formula, space group, system, theory, remark, result
ZrMo2N, P4/nmm, -, PBEsol+DMFT, -, largest lasting moment of a d shell in the paramagnet 0.093 μB; largest instantaneous moment of a d shell 1.748 μB; mass enhancement of the quasiparticles 1.095
Bi₄Te₄SeS, P2/m, constrained to the Sn₄Te₄SeS lattice, LDA, without LO-TO splitting, highest zone-center phonon frequency 198 cm-1